First-principles data

## LuZrN2 (R-3m)
HSE06 results
remark: doubtful: it includes the strain energy of another functional's geometry
energy of formation: -1.88 eV per atom

## monoclinic Ba2BiSbO6
LDA results
energy of formation: -2.46 eV per atom

## LiSnBr3 (P2_1/m)
optB88-vdW results
energy of formation: -1.35 eV per atom

## Fe7Ga (Fm-3m)
MS-B86bl results
remark: doubtful: it includes the strain energy of another functional's geometry
energy of formation: -0.01 eV per atom

## W2MoSi6 (C222)
PET-OMAD-S (machine-learned potential) results
energy of formation: -0.45 eV per atom

## Ba2MgSeO6 (Fm-3m)
HSE06 results
energy of formation: -2.06 eV per atom

## Cu3RhAl4 (Im-3m)
r2SCAN+rVV10 results
remark: doubtful: it includes the strain energy of another functional's geometry
energy of formation: -0.47 eV per atom

## defect chalcopyrite cadmium aluminum selenide (I-4)
PET-OMat-S (machine-learned potential) results
energy of formation: -0.82 eV per atom

## Sn2SeS (C2/m)
r2SCAN+SOC results
remark: doubtful: it includes the strain energy of another functional's geometry
energy of formation: -0.39 eV per atom

## HgBe3STe3 (Amm2)
vdW-DF2 results
energy of formation: -0.36 eV per atom

## ScTaIr2 (Pm)
SG4 results
energy of formation: -0.69 eV per atom

## In3GaP3As (Cm)
r²SCAN results
energy of formation: -0.39 eV per atom

## titanium(IV) telluride (P6_3/mmc)
MACE-MPA-0 (machine-learned potential) results
remark: doubtful: it includes the strain energy of another functional's geometry
energy of formation: -0.66 eV per atom
experimental value: TiTe2 (P-3m1): formation enthalpy -50.9 kcal/mol, or -0.736 eV/atom

## SnZnSe2 (P6_3mc)
rVV10 results
energy of formation: -0.48 eV per atom

## In5SnSb3Te (P1)
LDA results
remark: doubtful: it includes the strain energy of another functional's geometry
energy of formation: -0.10 eV per atom

## TaWCr2 (Fm-3m)
SOGGA results
energy of formation: -0.02 eV per atom

## Mg2Pb3S3Se2 (R-3m)
SOGGA results
energy of formation: -0.80 eV per atom

## Cu4SnBi (F-43m)
PET-MAD-S 1.6 (machine-learned potential) results
energy of formation: 0.18 eV per atom

## In2B4As3N3 (P3m1)
r²SCAN results
energy of formation: -0.10 eV per atom

## Lu2Cl3I3 (P-6)
PBEsol results
energy of formation: -1.85 eV per atom

## Hf2CrN (P6_3/mmc)
LDA results
remark: not the ground state
energy of formation: -0.81 eV per atom

## NaBiHf2O6 (Imm2)
PBEsol results
energy of formation: -2.68 eV per atom

## Na2CdSnTe4 (I-4)
r2SCAN+rVV10 results
energy of formation: -0.60 eV per atom

## Ti5Cr (P-1)
OFR2 results
energy of formation: 0.08 eV per atom

## Mg4ZnHgO6 (C2/m)
HSE06 results
energy of formation: -2.03 eV per atom

## InAl4P5 (R3m)
PET-OMat-S (machine-learned potential) results
energy of formation: -0.53 eV per atom

## AsPTe3 (Cm)
rVV10 results
energy of formation: 0.08 eV per atom

## Na2AcYTe3S (Pm)
r²SCAN results
energy of formation: -1.71 eV per atom

## KRhTe2 (P-3m1)
optB86b-vdW results
energy of formation: -0.62 eV per atom

## InAlGa2N3As (Pm)
HSE06 results
remark: doubtful: it includes the strain energy of another functional's geometry
energy of formation: -0.35 eV per atom

## SrHfF6 (Fm-3m)
r²SCAN results
remark: doubtful: two programs disagree under PBEsol
energy of formation: -4.13 eV per atom

## La2InGe3Al4 (Amm2)
PBEsol results
energy of formation: -0.39 eV per atom